LaTiIr (P4/nmm) was studied in r2SCAN meta-GGA, where its C_abs/V of a small sphere in water (400–700 nm) equals 14 μm²/μm³ and its C_abs/V of a small sphere in water (700–1350 nm) equals 6.0 μm²/μm³.
Ir₂Mg₆Pd (P3̄m1, No. 164) was studied in r2SCAN meta-GGA, where its reflectivity at 450 nm equals 49 %, its reflectivity at 550 nm equals 56 %, its reflectivity at 633 nm equals 63 % and its reflectivity at 650 nm equals 63 %.
Cs₃O₉PaU₂ (P3̄m1, No. 164) was studied in HSE06 hybrid DFT, where its theoretical band gap equals 3.82 eV.
CuSc₈Te₃ (Pm, No. 6) was studied in r2SCAN meta-GGA, where its n(Sc 3d) per atom summed over filled states equals 1.9, its scandium 3d band centre (filled states only, Fermi level at zero) equals -1.39 eV, its n(Cu 3d) per atom summed over filled states equals 9.6, its copper 3d band centre (filled states only, Fermi level at zero) equals -3.36 eV, its n(Te 5s) per atom summed over filled states equals 1.7 and its tellurium 5s band centre (filled states only, Fermi level at zero) equals -12.64 eV.
Within r2SCAN meta-GGA, Al₃Au₂Sc₃ (P6̄2m, No. 189) is found to have a DOS at EF of 0.48 per eV per atom.
CaHfO₆SnSr (F4̄3m, No. 216) was studied in r2SCAN meta-GGA, where its n(Hf 5d) per atom summed over filled states equals 1.9, its barycentre of the filled part of the Hf 5d band referenced to the valence band edge Ev equals -3.10 eV, its n(Sn 5s) per atom summed over filled states equals 0.6, its barycentre of the filled part of the Sn 5s band referenced to the valence band edge Ev equals -6.37 eV, its n(Sn 5p) per atom summed over filled states equals 0.9 and its barycentre of the filled part of the Sn 5p band referenced to the valence band edge Ev equals -3.91 eV.
Pu₂S₆TiTl₂ (C2/m, No. 12) was studied in r2SCAN+rVV10 shifted to the HSE06 gap, where its index of refraction at 589 nm approximately perpendicular to the bc-plane equals 2.82, its n (λ = 589 nm, E at 7° to c) equals 2.97 and its refractive index at 589 nm for light polarized along b equals 3.52.
Within HSE06 hybrid DFT, Cs2BaV3F12 (C2/m) is found to have a theoretical band gap in one spin channel of 7.89 eV.
Within r2SCAN meta-GGA, Se₈SnTi₄ (R3̄m, No. 166) is found to have an orbital-resolved DOS at EF for Ti 3d (eV⁻¹ per Ti atom) of 1.34, an orbital-resolved DOS at EF for Sn 5s (eV⁻¹ per Sn atom) of 0.022, an orbital-resolved DOS at EF for Sn 5p (eV⁻¹ per Sn atom) of 0.11 and an orbital-resolved DOS at EF for Se 4p (eV⁻¹ per Se atom) of 0.087.
Within r2SCAN + spin-orbit coupling, Co₃Ir (Pnma, No. 62) is found to have a magnetocrystalline anisotropy energy per unit volume of 3.96 MJ/m³, a magnetic anisotropy energy (MAE) of 0.39 meV per magnetic atom, a μ₀H_a of 6.5 T, a hardness parameter κ of 1.47, a theoretical maximum energy product of 461 kJ/m³ and a spin magnetisation of 1.52 T.
Within HSE06 hybrid DFT, Cd2OS (I-42d) is found to have a theoretical minimum direct band gap of 1.32 eV and a theoretical SOC-corrected band gap of 1.32 eV.
Within r2SCAN meta-GGA, CuAuIn (Imma) is found to have a rigidity modulus of 29.6 GPa, a Young's modulus of elasticity of 81.4 GPa, a Poisson's ratio σ of 0.37, a calculated density of 12 g cm⁻³, a hydrostatic bulk modulus of 106 GPa and a universal elastic anisotropy index of 0.86.